Calculations on ZrN (zirconium mononitride) (P-62m) with TPSS yield an electronic DOS in a window of about ±0.2 eV centered on the Fermi energy of 0.694 states/eV per atom.

Calculations on Hf2RuRh (P4/mmm) with MS-PBEl yield an electronic DOS in a window of about ±0.2 eV centered on the Fermi energy of 0.650 states/eV per atom and a mean magnitude of the group velocity on the Fermi surface of 4.326 10⁵ m/s.

Calculations on BaLa2Au (P4mm) with optPBE-vdW yield an electronic DOS in a window of about ±0.2 eV centered on the Fermi energy of 1.360 states/eV per atom and a mean magnitude of the group velocity on the Fermi surface of 2.622 10⁵ m/s.

With optPBE-vdW, we obtain for LaInSi2 (P-3m1) an electronic DOS in a window of about ±0.2 eV centered on the Fermi energy of 0.326 states/eV per atom.

Calculations on IrAuCu2 (R3m) (same cell size and shape as NiAuCu2) with BLYP yield an electronic DOS in a window of about ±0.2 eV centered on the Fermi energy of 0.677 states/eV per atom and a mean magnitude of the group velocity on the Fermi surface of 4.180 10⁵ m/s.

With hybrid DFT (HSE06), we obtain for BaFe2C2 (I4/mmm) (+3% biaxial strain in the (001) plane, other dimensions held) an electronic DOS in a window of about ±0.2 eV centered on the Fermi energy of 0.190 states/eV per atom, an elastic strain energy of 33.70 meV atom⁻¹ and a mean in-plane stress (negative in compression) of 12.41 GPa.

Calculations on Ta2Zr2VN5 (P-6m2) (same cell size and shape as Ta2Nb2VN5) with DFT-PBEsol yield an electronic DOS in a window of about ±0.2 eV centered on the Fermi energy of 0.363 states/eV per atom.

Calculations on Ti2MoCu (Fm-3m) with AM05 yield an electronic DOS in a window of about ±0.2 eV centered on the Fermi energy of 0.776 states/eV per atom and a mean magnitude of the group velocity on the Fermi surface of 3.730 10⁵ m/s.

Calculations on Hf5Mg (P4/mmm) with DFT (LDA) yield an electronic DOS in a window of about ±0.2 eV centered on the Fermi energy of 1.061 states/eV per atom.

With DFT-PBEsol, we obtain for B33 HfNi (Cmcm) an electronic DOS in a window of about ±0.2 eV centered on the Fermi energy of 0.645 states/eV per atom, a mean magnitude of the group velocity on the Fermi surface of 3.373 10⁵ m/s, a free-carrier plasma energy averaged over all directions of 3.934 eV and an orientation-averaged ρλ product of 13.53 10⁻¹⁶ Ω m².

With DFT (r2SCAN), we obtain for MgPt2Si (I4/mmm) an electronic DOS in a window of about ±0.2 eV centered on the Fermi energy of 0.660 states/eV per atom, a mean magnitude of the group velocity on the Fermi surface of 4.404 10⁵ m/s, a free-carrier plasma energy averaged over all directions of 6.407 eV, a bare in-plane plasma frequency ωp,ab of 5.086 eV, a c-axis Drude plasma frequency of 8.450 eV and an orientation-averaged ρλ product of 8.857 10⁻¹⁶ Ω m².

Calculations on MnAu5 (Cmmm) (same cell size and shape as MnPd5) with DFT-PBEsol yield an electronic DOS in a window of about ±0.2 eV centered on the Fermi energy of 0.403 states/eV per atom, a spin polarization near EF of -27.58 % and a maximum local spin moment of 3.821 μB.

With rMS-RPBEl, we obtain for TaRhIrAl (Pmmm) an electronic DOS in a window of about ±0.2 eV centered on the Fermi energy of 0.666 states/eV per atom and a mean magnitude of the group velocity on the Fermi surface of 4.093 10⁵ m/s.

Calculations on Ti2Co (I4/mcm) with hybrid DFT (HSE06) yield an electronic DOS in a window of about ±0.2 eV centered on the Fermi energy of 0.728 states/eV per atom.

Calculations on RhPdZnAl (P4mm) ([110] axis strained by +3%, remaining dimensions unchanged) with MS2 yield an electronic DOS in a window of about ±0.2 eV centered on the Fermi energy of 0.283 states/eV per atom and a mean magnitude of the group velocity on the Fermi surface of 6.198 10⁵ m/s.

Calculations on ZrNbAs (I4/mmm) with optB88-vdW yield an electronic DOS in a window of about ±0.2 eV centered on the Fermi energy of 0.551 states/eV per atom.

Calculations on MnIrCoGe (F-43m) (at 12 GPa) with hybrid DFT (HSE06) yield an electronic DOS in a window of about ±0.2 eV centered on the Fermi energy of 0.207 states/eV per atom, a spin polarization near EF of 59.68 % and a maximum local spin moment of 3.761 μB.

Calculations on CuAl2-type AgIn2 with mBEEF yield an electronic DOS in a window of about ±0.2 eV centered on the Fermi energy of 0.383 states/eV per atom.

Calculations on WCo2B4 (Immm) with BEEF-vdW yield an electronic DOS in a window of about ±0.2 eV centered on the Fermi energy of 0.250 states/eV per atom.

Calculations on Zr4CoCu (Cmmm) with DFT (r2SCAN) yield an electronic DOS in a window of about ±0.2 eV centered on the Fermi energy of 0.657 states/eV per atom.

Calculations on Tl4GeSb2Te (I-42m) with hybrid DFT (HSE06) yield an electronic DOS in a window of about ±0.2 eV centered on the Fermi energy of 0.030 states/eV per atom.

With DFT-PBEsol, we obtain for Ga4PSb3 (Cm) (-0.8% biaxial strain in the (001) plane) an electronic DOS in a window of about ±0.2 eV centered on the Fermi energy of 0.038 states/eV per atom, an elastic strain energy of 1.132 meV atom⁻¹ and a mean in-plane stress (negative in compression) of -0.876 GPa.

Calculations on WTi3N4 (Cmm2) with DFT-PBEsol yield an electronic DOS in a window of about ±0.2 eV centered on the Fermi energy of 0.550 states/eV per atom, a polycrystalline shear modulus in the Voigt-Reuss-Hill approximation of 207.2 GPa, an aggregate Young's modulus Y (VRH) of 508.5 GPa, a ν_VRH of 0.227, a polycrystalline longitudinal sound velocity of 8.401 km s⁻¹ and a vt (polycrystal) of 4.994 km s⁻¹.

Calculations on Ba2NiCuAs2 (P-6m2) with sX-LDA yield an electronic DOS in a window of about ±0.2 eV centered on the Fermi energy of 0.200 states/eV per atom.